Computed values

TiV4Mo [Cmmm, no. 65] was studied in RPA@r²SCAN, where its E_mix (ref. V5Mo and Ti5Mo, both Cmmm) equals 24.52 meV per atom.